Calculated properties

r2SCAN run on 19H-SiC finished: electron polaron coupling constant α = 0.386, polaron binding energy for electrons = 47 meV, electron polaron effective mass = 0.54 m₀